Simulation summary

Task: estimate the r2SCAN+rVV10 result for wurtzite Al₀.₆₇Sc₀.₃₃N with substitutional Zn on 18.8% of cations, charge-compensated by N vacancies on 6.25% of the N sublattice (stress-free, one quasi-random Al23Sc16Zn9N45 cell).
Answer: average volume per cation 23.91 Å^3, c-to-a ratio 1.488 and mean internal coordinate u 0.4171

Q: What does r2SCAN+rVV10 give for planar-constrained hexagonal h-AlN with 8.33% of the cations replaced by La (clamped to the wurtzite phase's (0001) plane at -1% biaxial strain, one quasi-random Al44La4N48 cell)?
A: The average volume per cation is 21.35 Å^3, the c-to-a ratio is 1.581 and the average in-plane stress (positive = tensile, negative = compressive) is -23.6 GPa.

Q: What does r2SCAN+rVV10 give for polar orthorhombic (Pca21) HfO2 with Si on 6.25% of the cation sites (clamped to the polar phase's (001) plane at -3% biaxial strain, in its own lowest orientation, one quasi-random Hf30Si2O64 cell)?
A: The average volume per cation is 32.65 Å^3 and the average in-plane stress (positive = tensile, negative = compressive) is -2.3 GPa.

Task: estimate the r2SCAN+rVV10 result for polar orthorhombic (Pca21) ZrO2 with Gd on 6.25% of the cation sites, Ge on 3.12% of the cation sites and compensating vacancies on 1.56% of the O sites (stress-free, one quasi-random Zr29Gd2GeO63 cell).
Answer: average volume per cation 34.28 Å^3 and mean polar displacement of the anions from their fluorite sites 0.243 Å

Q: What does r2SCAN+rVV10 give for O-deficient orthorhombic Pca2_1 ZrO₂ with uncompensated vacancies on 1.56% of the O sites (stress-free, Zr32O63 cell, uniform polarization reversal with oxygen crossing the cation planes, through Pbcm)?
A: The saddle-point volume per cation site is 32.85 Å^3 and the calculated band gap Eg (at the transition state) is 1.93 eV.

Task: estimate the r2SCAN+rVV10 result for Mg and Ti co-doped wurtzite AlN (8.33% and 8.33% of cation sites, respectively) ((0001) film at -3% biaxial strain, one quasi-random Al40Mg4Ti4N48 cell, uniform polarization reversal through the layered hexagonal structure).
Answer: saddle-point volume per cation site 18.51 Å^3, saddle-point c/a ratio 1.503 and calculated band gap Eg (at the transition state) 1.50 eV

Q: What does r2SCAN+rVV10 give for polar orthorhombic (Pca21) ZrO2 with In on 12.5% of the cation sites and Nb on 12.5% of the cation sites (stress-free, one quasi-random Zr24In4Nb4O64 cell)?
A: The average volume per cation is 33.75 Å^3 and the mean polar displacement of the anions from their fluorite sites is 0.283 Å.

Task: estimate the r2SCAN+rVV10 result for HfO₂ in the antipolar Pbca structure with a cation-site Ce doping level of 6.25% (clamped to the polar phase's (111) plane at -1% biaxial strain, in its own lowest orientation, one quasi-random Hf30Ce2O64 cell).
Answer: average volume per cation 33.06 Å^3 and average in-plane stress (positive = tensile, negative = compressive) -3.6 GPa

Q: What does r2SCAN+rVV10 give for wz-AlN with a cation-site Lu concentration of 25% (stress-free, one quasi-random Al36Lu12N48 cell)?
A: The average volume per cation is 23.34 Å^3, the c-to-a ratio is 1.558 and the mean internal coordinate u is 0.3897.

Q: What does r2SCAN+rVV10 give for Y-doped wurtzite Zn₀.₆₇Mg₀.₃₃O with Y on 4.17% of cation sites and charge-compensating vacancies on 2.08% of cation sites (stress-free, one quasi-random Zn29Mg16Y2O48 cell)?
A: The average volume per cation is 23.73 Å^3, the c-to-a ratio is 1.547 and the mean internal coordinate u is 0.3967.

Task: estimate the r2SCAN+rVV10 result for polar orthorhombic (Pca21) Hf0.5Zr0.5O2 with Sm on 6.25% of the cation sites and compensating vacancies on 1.56% of the O sites (stress-free, one quasi-random Hf15Zr15Sm2O63 cell, uniform polarization reversal through the tetragonal structure) (remark: the tetragonal structure is distorted; 4f levels left out).
Answer: saddle-point volume per cation site 34.04 Å^3 and calculated band gap Eg (at the transition state) 4.08 eV

Q: What does r2SCAN+rVV10 give for polar Pca2₁ HfO₂ with cation-site fractions of 6.25% Gd and 6.25% Nb (stress-free, one quasi-random Hf28Gd2Nb2O64 cell)?
A: The average volume per cation is 33.43 Å^3 and the mean polar displacement of the anions from their fluorite sites is 0.286 Å.